Hf₂Al₃NbC₆ (space group C2) by PBE → density of states within about 0.4 eV of the Fermi level 0.411 states/eV per atom, energy of mixing from Hf5NbC6 and Al5NbC6 in the C2/m structure 108.1 meV/atom
Al₆C₃N₂ (space group R-3m), neutral nitrogen-on-aluminum antisite (next to 1 C and 3 N), relative to the pure elements, supercell of 33 atoms by PBE → formation energy 5.19 eV
HfZrTiSe₆ (space group R3), two-dimensional (2D) nanosheet, 2-layer by rev-vdW-DF2 → ionization energy 5.56 eV
In2GaAlAs4 (space group R3m) by r2SCAN → lattice constant a 4.164 Å, lattice constant c 40.89 Å
CaCl2 (space group Fm-3m), (111) surface, 7.6 Å film by LDA → surface energy 0.31 J/m2
LaYSc₂O₆ (space group Cm) by SevenNet-l3i5 (machine-learned potential) → lowest optical phonon at the zone centre (negative if imaginary) 82.60 cm⁻¹
Pb3SSeTe (space group P3m1), (11-20) surface, 4.4 Å film by HSE06 → electron affinity 3.09 eV
FeSb₂ (iron diantimonide) (space group Pnnm) by PBE → density of states within about 0.2 eV of the Fermi level 0.796 states/eV per atom, spin polarisation near the Fermi level -66.49 %, largest spin moment on one atom 1.106 μB
LiTi3Se6 (space group P-3m1), neutral N interstitial, 30-atom cell, from the pure elements by rev-vdW-DF2 (remark: doubtful: it includes the strain energy of another functional's geometry) → formation energy 0.79 eV
RbTl₃Ga₄Se₄Te₄ (space group C222) by HSE06@PBE → calculated band gap 1.25 eV
ordered AlSb₀.₇₅As₀.₂₅ (space group P-43m) by PBEsol → calculated band gap 0.73 eV
Ca2ZrTiO6 (space group Fm-3m) by mBJ → mean electron effective mass 0.75 m_e
Co₂Ni₃Si₁₀ (space group Immm) by SCAN (remark: doubtful: it includes the strain energy of another functional's geometry) → formation energy -0.43 eV/atom
ZrCuInBi(100) (space group P4/nmm), 4.2 Å thin film by PBE → mean distance to the nearest neighbour 2.753 Å, distance between the film's outermost nuclei 4.616 Å, shortest distance between two atoms 2.728 Å
trigonal tellurium (space group P3₂21), neutral oxygen interstitial defect, relative to the pure elements, supercell of 27 atoms by rev-vdW-DF2 (remark: doubtful: the k-mesh, or the interpolation on it, may be too coarse) → formation energy -0.65 eV
α-tungsten silicide(110), 13.6 Å thin film by r2SCAN → work function 4.25 eV; vs measured: WSi2 (I4/mmm): work function = 4.7 eV (300 K)
Ge₃As₄ (space group P-43m) by PBE → longitudinal speed of sound in a polycrystal 4.076 km/s, transverse speed of sound in a polycrystal 2.349 km/s, elastic Debye temperature 269.0 K
Ru₃Co₄ (space group C2/m) by PBE → calculated band gap 0.00 eV
Rb2ClBr (space group P4/mmm), (110) surface, 14.5 Å film by r2SCAN → ionization energy 5.65 eV
Hf2Pt2Se3STe4, sheet by PBE → mean distance to the nearest neighbour 2.599 Å, lattice constant a 7.713 Å, lattice constant b 12.72 Å, mean distance from S to its 3 nearest neighbours 2.530 Å, mean distance from Se to its 3 nearest neighbours 2.635 Å
CdZnIn4O8 (space group F-43m), neutral In interstitial, 28-atom cell, from the pure elements by SevenNet-l3i5 (machine-learned potential) → formation energy 3.25 eV
CrW₃C₂N₂ (space group Fmm2), neutral chromium-on-tungsten antisite (next to 4 C and 2 N), biaxially strained by -2.4% in the (001) plane (ordered-cell indices), supercell of 24 atoms by PBE → density of states within about 0.4 eV of the Fermi level 0.377 states/eV per atom
TaWO₃ (space group Cm) by PBEsol → volume 11.1 Å³/atom
CuPt-ordered InP₀.₅As₀.₅, neutral hydrogen interstitial defect, relative to the pure elements, supercell of 28 atoms by PBEsol (remark: doubtful) → formation energy 1.03 eV